Simulation summary

Calculations on a silver substitutional on cadmium in CdHgSTe [R3m] (site fraction 1/7) with DFT (LDA) yield a substitution energy of 1.16 eV. Calculations on a tellurium substitutional on selenium (next to 3 Cd and 1 Zn) in ordered Cd0.5Zn0.5Se [P3m1] (site fraction 1/18) with DFT (PBE) yield a substitution energy of 0.64 eV. With DFT (LDA), we obtain for a lead substitutional on indium in InN3ScY [P3m1] (site fraction 1/4) (remark: doubtful: it includes the strain energy of another functional's geometry) a substitution energy of 2.42 eV. Calculations on an antimony substitutional on silicon (site 2 of 5) in GeSi5 [C2/m] (site fraction 1/30) with PET-OMAD-S (machine-learned potential) yield a substitution energy of 0.73 eV. With PET-OMAD-S (machine-learned potential), we obtain for P substituting for B in Ni2B [I4/mcm] (1 in 8) a substitution energy of -0.11 eV. Calculations on a carbon substitutional on nitrogen (next to 1 Al, 4 Sc and 1 Y) in AlN4Sc2Y [Cm] (site fraction 1/16) with MACE-MPA-0 (machine-learned potential) yield a substitution energy of 3.34 eV. With PET-MAD-S 1.6 (machine-learned potential), we obtain for Cu substituting for Cd (next to 1 S and 3 Se) in Cd2Zn4S5Se [P3m1] (1 in 6) a substitution energy of 0.97 eV. Calculations on a bismuth substitutional on selenium (site 3 of 3) in GeSSe3Sn [P3m1] (site fraction 1/12) with DFT (LDA) (remark: doubtful: it includes the strain energy of another functional's geometry) yield a substitution energy of 0.11 eV. With DFT (r2SCAN), we obtain for a palladium substitutional on platinum in CoPtSi2 [Pmn2_1] (site fraction 1/8) (remark: doubtful: it includes the strain energy of another functional's geometry) a substitution energy of 0.59 eV. With DFT (PBE), we obtain for a tin substitutional on arsenic in Al6AsP2Sb3 [Cm] (site fraction 1/4) (remark: doubtful) a substitution energy of 1.54 eV. Calculations on a cesium substitutional on barium in BaCaO6Ti2 [Amm2] (site fraction 1/4) with DFT (r2SCAN) yield a substitution energy of 5.93 eV. With DFT (PBEsol), we obtain for a phosphorus substitutional on carbon (site 5 of 6) in C2SiTa [P3m1] (site fraction 1/18) a substitution energy of 0.09 eV. With DFT (r2SCAN), we obtain for a lithium substitutional on palladium (next to 5 Pd and 5 Ti) in Pd5Ti3 [P4/mmm] (site fraction 1/20) (remark: doubtful: it includes the strain energy of another functional's geometry) a substitution energy of 0.74 eV. Calculations on an arsenic substitutional on sulfur in Al4SSeTe2 [Pm] (site fraction 1/4) with DFT (PBE) yield a substitution energy of 1.85 eV. With DFT (PBE), we obtain for a calcium substitutional on lutetium in lutetium(III) fluoride [P-3m1] (doped at 1 in 9, biaxially strained by +1.2% in the (0001) plane) (remark: doubtful) a substitution energy of 5.55 eV. With SevenNet-0 (machine-learned potential), we obtain for an oxygen substitutional on nitrogen (3-fold site) in GaN5Sr6 [P6_3/mcm] (site fraction 1/10) a substitution energy of -3.29 eV.